MACE-MPA-0 (machine-learned potential) run on tetragonal intermetallic BaZnPb2 in I4/mmm finished: volume per atom = 31 Å³/atom